Computed values

At the r2SCAN+rVV10//rev-vdW-DF2 level, the reaction RuO(dmpd)* → Ru(dmpd)* + O* on Ru(10-11) (dmpd: 2,4-dimethylpentadienyl) (remark: this method puts whole depositions too far uphill) shows a reaction energy (each species adsorbed separately) of -0.56 eV.
According to r2SCAN+rVV10//rev-vdW-DF2, dissociation of adsorbed Mo(cyclo[C(CHCH3)CHCHCHCH]) into Mo* and cyclo[C(CHCH3)CHCHCHCH]* on Mo(110) (remark: this method puts whole depositions too far uphill) has a reaction energy (each species adsorbed separately) of -0.01 eV.
According to ωB97M-V//r2SCAN+rVV10, the reaction O-H* + AlEt3 → O-AlEt2* + C2H6 (AlEt3 = triethylaluminium) on amorphous SiO2 with 4.1 OH per 100 Å² of surface (1.45 nm² supercell) (remark: not checked against measurements; one patch of a glass that a learned potential made; the slab has a lower form) has a reaction energy (from the separated reactants to the adsorbed products) of -2.92 eV, a reaction energy (from the separated reactants to the separated products) of -2.67 eV and a desorption energy of the gaseous product of 0.26 eV.
At the optB88-vdW//rev-vdW-DF2 level, the reaction Rh(Me-amd)* + H* → Rh* + HMe-amd* on Rh(111) (HMe-amd: N,N'-dimethylacetamidine, Me-amd: N,N'-dimethylacetamidinate) (remark: this method puts whole depositions too far uphill) shows a reaction energy (each species adsorbed separately) of 0.10 eV.
According to optB88-vdW//rev-vdW-DF2, the dissociation of adsorbed BCl into adsorbed B and Cl on Ir(111) (remark: not checked against measurements) has a reaction energy (each species adsorbed separately) of 0.71 eV.
At the rev-vdW-DF2//r2SCAN+rVV10 level, the reaction HexSH → C6H13S* + H* (by C-H scission; HexSH = hexanethiol) on bare W(110) (1.13 nm² cell) (remark: not checked against measurements) shows a reaction energy (from the separated reactants to the adsorbed products, with the surface annealed) of -2.47 eV.
According to rev-vdW-DF2//r2SCAN+rVV10, the reaction Si3H8 → SiH(SiH3)2* + H* (opening one of the surface's Si-Si bonds) on Si(100)-(2×1) with H-Si-Si-H surface dimers (one H per dimer atom) (1.18 nm² supercell) (remark: not checked against measurements) has a reaction energy (from the separated reactants to the adsorbed products) of -0.46 eV.